Computed values

Ag$_2$PbPdBr$_8$ in No. 10; r²SCAN+rVV10; real permittivity ε′ at 633 nm: 0.55; imaginary part of the dielectric constant at a wavelength of 633 nm: 5.3
Hf$_2$Cu$_2$Zn$_{15}$ in No. 166; DFT-r2SCAN; real permittivity ε′ at 633 nm: 2.1; imaginary part of the dielectric constant at a wavelength of 633 nm: 23
Sc$_4$CuGa$_3$ in No. 166; DFT-r2SCAN; real permittivity ε′ at 633 nm: 3.5; imaginary part of the dielectric constant at a wavelength of 633 nm: 23
Ca$_2$AlSi in No. 38; DFT-r2SCAN; real permittivity ε′ at 633 nm: 2.1; imaginary part of the dielectric constant at a wavelength of 633 nm: 17
CaPd$_2$Al in No. 166; DFT-r2SCAN; real permittivity ε′ at 633 nm: -4.5; imaginary part of the dielectric constant at a wavelength of 633 nm: 3.2
ScRhAu2 in I-4m2; DFT-r2SCAN; real permittivity ε′ at 633 nm: 4.4; imaginary part of the dielectric constant at a wavelength of 633 nm: 26
TiMo$_2$NiP$_4$ in No. 164; DFT-r2SCAN; real permittivity ε′ at 633 nm: 9.9; imaginary part of the dielectric constant at a wavelength of 633 nm: 17
Ca$_2$Pt$_4$Sn$_3$ in No. 64; DFT-r2SCAN; real permittivity ε′ at 633 nm: -7.3; imaginary part of the dielectric constant at a wavelength of 633 nm: 12
AgAu2Sn4 in C2/m; DFT-r2SCAN; real permittivity ε′ at 633 nm: -20; imaginary part of the dielectric constant at a wavelength of 633 nm: 25
V5Mo4Re in P4/mmm; DFT-r2SCAN; real permittivity ε′ at 633 nm: -1.1; imaginary part of the dielectric constant at a wavelength of 633 nm: 27
Ba$_8$IrPt$_2$Au in No. 65; DFT-r2SCAN; real permittivity ε′ at 633 nm: -3.6; imaginary part of the dielectric constant at a wavelength of 633 nm: 9.1
T′-La2PdO4 in I4/mmm; DFT-r2SCAN; real permittivity ε′ at 633 nm: 4.0; imaginary part of the dielectric constant at a wavelength of 633 nm: 1.0
CaMgNi$_2$In$_4$ in No. 38; DFT-r2SCAN; real permittivity ε′ at 633 nm: 0.31; imaginary part of the dielectric constant at a wavelength of 633 nm: 19
La3Pt2Cu2Si4 in Immm; DFT-r2SCAN; real permittivity ε′ at 633 nm: 1.3; imaginary part of the dielectric constant at a wavelength of 633 nm: 11
CaYIn$_6$ in No. 123; DFT-r2SCAN; real permittivity ε′ at 633 nm: -25; imaginary part of the dielectric constant at a wavelength of 633 nm: 23
Ag$_2$Zn$_7$Ga$_2$ in No. 12; DFT-r2SCAN; real permittivity ε′ at 633 nm: -21; imaginary part of the dielectric constant at a wavelength of 633 nm: 26
YHf$_4$Zn$_5$ in No. 123; DFT-r2SCAN; real permittivity ε′ at 633 nm: 3.5; imaginary part of the dielectric constant at a wavelength of 633 nm: 27
Y$_3$CuIn$_5$ in No. 189; DFT-r2SCAN; real permittivity ε′ at 633 nm: 3.2; imaginary part of the dielectric constant at a wavelength of 633 nm: 19
PdPt3Ga in Cmcm; DFT-r2SCAN; real permittivity ε′ at 633 nm: -9.4; imaginary part of the dielectric constant at a wavelength of 633 nm: 24
Sc$_3$Pd$_2$Ag in No. 123; DFT-r2SCAN; real permittivity ε′ at 633 nm: -4.7; imaginary part of the dielectric constant at a wavelength of 633 nm: 5.9
CaPdAl$_3$ in No. 62; DFT-r2SCAN; real permittivity ε′ at 633 nm: -3.7; imaginary part of the dielectric constant at a wavelength of 633 nm: 21
Nb$_3$IrPt$_2$ in No. 123; DFT-r2SCAN; real permittivity ε′ at 633 nm: -3.0; imaginary part of the dielectric constant at a wavelength of 633 nm: 33
YAg$_5$ in No. 12; DFT-r2SCAN; real permittivity ε′ at 633 nm: -8.1; imaginary part of the dielectric constant at a wavelength of 633 nm: 10
Ca$_2$Cu$_4$ZnSi$_3$ in No. 115; DFT-r2SCAN; real permittivity ε′ at 633 nm: -8.0; imaginary part of the dielectric constant at a wavelength of 633 nm: 11